Calculated properties

Crystal	Space group	Functional	Remark	Result
Cd3Mg8PbS12	P1, No. 1	G0W0 with the Bethe-Salpeter equation (from r2SCAN)	-	energy of the lowest direct exciton by G0W0 and the Bethe-Salpeter equation 3.13 eV; calculated binding energy of the exciton that the optical gap counts 0.48 eV
rock-salt MgSe	Fm-3m	G0W0 with the Wannier-Mott model (from r2SCAN)	with the binding by the Wannier-Mott model	energy of the lowest direct exciton by G0W0 and the Bethe-Salpeter equation 4.25 eV
Hf7Sr2O16	R-3, No. 148	G0W0 with the Bethe-Salpeter equation (from r2SCAN)	-	energy of the lowest direct exciton by G0W0 and the Bethe-Salpeter equation 6.13 eV; calculated binding energy of the exciton that the optical gap counts 0.77 eV
YAsO3	P21/m, No. 11	G0W0 with the Bethe-Salpeter equation (from r2SCAN)	-	energy of the lowest direct exciton by G0W0 and the Bethe-Salpeter equation 4.19 eV; calculated binding energy of the exciton that the optical gap counts 0.38 eV
Mg3MoO6	R3	G0W0 with the Bethe-Salpeter equation (from r2SCAN)	-	energy of the lowest direct exciton by G0W0 and the Bethe-Salpeter equation 3.32 eV; calculated binding energy of the exciton that the optical gap counts 1.36 eV
Ta3HoO9	P21/m, No. 11	G0W0 with the Bethe-Salpeter equation (from r2SCAN)	4f levels left out	energy of the lowest direct exciton by G0W0 and the Bethe-Salpeter equation 4.73 eV; calculated binding energy of the exciton that the optical gap counts 0.67 eV
potassium orthomolybdate (K2MoO4)	C2/m, No. 12	G0W0 with the Bethe-Salpeter equation (from r2SCAN)	-	energy of the lowest direct exciton by G0W0 and the Bethe-Salpeter equation 4.63 eV; calculated binding energy of the exciton that the optical gap counts 3.00 eV
TlDyS2	R-3m	G0W0 with the Wannier-Mott model (from r2SCAN)	with the binding by the Wannier-Mott model	energy of the lowest direct exciton by G0W0 and the Bethe-Salpeter equation 3.80 eV